Simulation summary

r²SCAN+U+rVV10 gives indium titanium tin iodide (InTiSnI6) (#5) a formation energy of -0.66 eV/atom.
r2SCAN gives ZrTa2Ru intermetallic (#71) a formation energy of -0.30 eV/atom.